Simulation summary

rev-vdW-DF2 gives c-CH(SiH2)CHCHCHCH adsorbed on HfSi(210) with Si termination (cell axes b < c < a) a shortest interfacial Si–Hf bond, adsorbate Si to surface Hf of 2.75 angstrom, a shortest bond from adsorbate Si to surface Si of 2.75 angstrom, a shortest interfacial H–Hf bond, adsorbate H to surface Hf of 2.10 angstrom, a shortest interfacial C–Si bond, adsorbate C to surface Si of 1.95 angstrom, a shortest interfacial C–Hf bond, adsorbate C to surface Hf of 2.43 angstrom and a longest Si-H bond length in the adsorbate of 1.62 angstrom.